Computed values

Within r2SCAN+rVV10, orthorhombic C4H12Cl4N2Pt (Cmce) is found to have an electrons per atom (filled shells, C 2p) of 2.8, a band centre from the valence band top (filled shells, C 2p) of -5.96 eV, an electrons per atom (filled shells, Cl 3p) of 5.5 and a band centre from the valence band top (filled shells, Cl 3p) of -2.49 eV.